DFT results

Within HSE06 on r²SCAN geometries, a Zn atom (neighbours O at 1.91, 1.95, 2.01 and 2.12 Å; nearest metal Ga at 3.06 Å; 6.27 Å from the defect) at an O vacancy (charge +1; the missing O was bonded to 2 Ga and 1 Zn; nearest metals Ga at 1.1 Å, Zn at 2.1 Å, Ga at 2.8 Å, Ga at 3.0 Å and Ga at 3.2 Å) in a-InGaZnO4 (remark: not checked against measurements; a learned potential made the glass; the isotropic part lacks core polarization; this form is never the stable one in HSE06) is found to have an isotropic ⁶⁷Zn hyperfine coupling constant of 6.9 MHz, a principal ⁶⁷Zn hyperfine coupling constant of smallest magnitude of 6.4 MHz, a ⁶⁷Zn HFC tensor principal value of intermediate magnitude of 6.6 MHz and a ⁶⁷Zn HFC tensor principal value of greatest magnitude of 7.6 MHz.